Calculated properties

formula; symmetry; case; method; remark; calculated smallest valence-to-conduction band gap at the same k-point [eV]; strain energy per atom [meV per atom]; ⟨σ_∥⟩ (tension positive) [GPa]
monoclinic tantalum tungsten oxide Ta2WO8; Cm, no. 8; +2.25% biaxial strain in the (001) plane, other dimensions held; DFT-HSE06; doubtful: the cell isn't fully relaxed; 3.385; 25.28; 12.15